low-cristobalite SiO$_{2}$(101) (single-silanol coverage: 4.9 nm⁻²), band of the bend of OH bonded to Si (mixed with the Si-O stretch of OH bonded to Si; the lower in wavenumber of 2 such; 4 modes per cell) at the reacting site before the step O-H* + SiMe3Cl → O-SiMe2Cl* + CH4, cell area 1.6 nm² by GGA-PBEsol (remark: not checked against measurements; rough, from few k-points) => integrated IR absorption intensity per cell, summed over both in-plane polarisations 450 km/mol
Si(001)-2×1 with all other surface sites capped by H, band of the Ge-H stretch of GeH bonded to Ge and two Si (one mode per cell) at the reacting site after the step SiH3CH3(g) → SiH2CH3* + H* (at the two atoms of one dimer (bare Ge and bare Ge)), cell area 2.4 nm² by GGA-PBEsol (remark: not checked against measurements; the product may have lower forms) => infrared intensity per cell for polarization perpendicular to the surface 20 km/mol
AlN(10$\bar{1}$0) with NH$_{2}$ and H coadsorbed one per site on all first-layer Al and N atoms respectively, band of the Al-N stretch of NH2 bonded to Al (mixed with the rock of NH2 bonded to Al; motion of the slab's own bonds; the higher in wavenumber of 2 such; one mode per cell) at the reacting site before the step N-H* + MoO2Cl2 → N-MoO2Cl* + HCl, cell area 0.9 nm² by GGA-PBEsol (remark: not checked against measurements) => infrared intensity per cell for polarization perpendicular to the surface 1.4 km/mol
β-Si$_{3}$N$_{4}$(0001) surface terminated with 6.0 NH$_{2}$ and 6.0 NH per nm², band of the torsion of CH3 bonded to N (the lower in wavenumber of 2 such; one mode per cell) at the reacting site after the step N-H* + HfCp(NMe2)3 → N-Hf(C5H5)(NMe2)2* + HNMe2, cell area 1.5 nm² by GGA-PBEsol (remark: not checked against measurements; the product may have lower forms; less sure, as it couples to atoms that were held; rough, from few k-points) => integrated IR absorption intensity per cell, summed over both in-plane polarisations 4.1 km/mol
hydroxyl-terminated α-Al$_{2}$O$_{3}$(0001) (15.3 μ-OH/nm²), band of the Si-H stretch of SiH2 bonded to Cl and O (2 modes per cell) at the reacting site after the step O-H* + SiH2Cl2 → O-SiH2Cl* + HCl, cell area 1.4 nm² by GGA-PBEsol (remark: not checked against measurements; the product may have lower forms; rough, from few k-points) => integrated IR absorption intensity per cell, summed over both in-plane polarisations 350 km/mol
hydroxylated monoclinic HfO2(-111), with 2.3 terminal OH and 2.3 bridging OH per nm², band of the antisymmetric Hf-O stretch of O bonded to three Hf (mixed with the antisymmetric Hf-O stretch of O bonded to two Hf; one mode per cell) at the reacting site after the step O-H* + O-HfCl3* → (O)2HfCl2* + HCl (earlier: HfCl4 binds at O-H and loses Cl as HCl), 1.3 nm² cell by GGA-PBEsol (remark: not checked against measurements; the product may have lower forms; less sure, as it couples to atoms that were held) => infrared intensity per cell for polarization perpendicular to the surface 11 km/mol
zinc-blende ZnS(110), with one H2S for each top Zn, a third of them split into SH and H, band of the S-H stretch of SH bonded to three Zn (2 modes per cell), 1.2 nm² cell by GGA-PBEsol (remark: not checked against measurements) => infrared intensity per cell for polarization perpendicular to the surface 7.6 km/mol
clean Si0.75Ge0.25(001)-2×1, band of the Si-H stretch of SiH3 bonded to Si (one mode per cell) at the reacting site after the step SiH4(g) → SiH3* + H* (at the two atoms of one dimer (bare Si and bare Si)), cell area 2.4 nm² by rev-vdW-DF2 (remark: not checked against measurements; the product may have lower forms) => infrared intensity per cell for polarization perpendicular to the surface 24 km/mol
amorphous Ta2O5 with 4.7 OH per nm², band of the O-H stretch of OH bonded to two Ta (the higher in wavenumber of 2 such; one mode per cell), 1.3 nm² cell by rev-vdW-DF2 (remark: not checked against measurements; one small patch, and a learned potential made the glass) => infrared intensity per cell for polarization perpendicular to the surface 18 km/mol
otherwise H-terminated Ge(110), band of the antisymmetric deformation of GeH3 bonded to Ge (2 modes per cell) at the reacting site after the step GeH4(g) → GeH3* + H* (at two bonded surface atoms (bare Ge and bare Ge)), cell area 1.4 nm² by rev-vdW-DF2 (remark: not checked against measurements; the product may have lower forms) => infrared intensity per cell for polarization perpendicular to the surface 3.0 km/mol